DFT results

orthorhombic AuCu2La (space group Cmcm) | DFT-r2SCAN | C_abs/V of a small sphere in water (400–700 nm): 21 μm²/μm³ | C_abs/V of a small sphere in water (700–1350 nm): 5.0 μm²/μm³
monoclinic Sn2Ni2Sb (space group P21/m) | DFT-r2SCAN | C_abs/V of a small sphere in water (400–700 nm): 13 μm²/μm³ | C_abs/V of a small sphere in water (700–1350 nm): 3.7 μm²/μm³